Computed values

formula	system	theory	result
the gas-phase ligand exchange MoHCp(CO)3 + AlCl3 → MoCpCl(CO)3 + AlHCl2	-	ωB97X-D3(BJ)	length of the new molybdenum–chlorine bond in the first reaction product 2.48 Å; Mo–Cl Mayer bond order in the first product (new bond) 0.94; Hirshfeld partial charge on the Mo atom of the first product 0.35 e; interatomic distance R(Al-H) of the newly created bond in the second product 1.56 Å; Mayer bond index for the Al-H bond formed in the second product 0.96; Hirshfeld charge on Al in the second product 0.54 e
association complex formed by MoO2(C2H5)Cl and Zn(C2H5)2 in the gas phase before they exchange ligands to yield MoO2(C2H5)2 and Zn(C2H5)Cl	multiplicity = 1	ωB97X-D3(BJ)	r(Mo–Cl) of the scissile bond 2.26 Å; Mo-Cl Mayer bond order (bond broken by the reaction) 1.01; r(Zn–C) of the scissile bond 1.97 Å; Zn-C Mayer bond order (bond broken by the reaction) 0.95; r_Mo–C (bond formed during the reaction) 3.67 Å; Mayer bond index of the Mo-C bond that the reaction creates 0.00